According to scalar-relativistic MP2, an isolated pair of neutral F and As atoms (lowest electronic state found, head-on collision, by centre-of-mass energy) (remark: not checked against measurements; less sure, as one determinant describes the pair poorly) has a closest-approach distance at 3000 eV of 0.2736 Å.